{"compound": "Sr6TiRu3TaO18", "space_group": "#146", "method": "r2SCAN meta-GGA", "calculated electronic band gap [eV]": 0.41}
{"compound": "La2CuFeO6", "space_group": "#14", "method": "r2SCAN+U", "calculated electronic band gap [eV]": 0.53}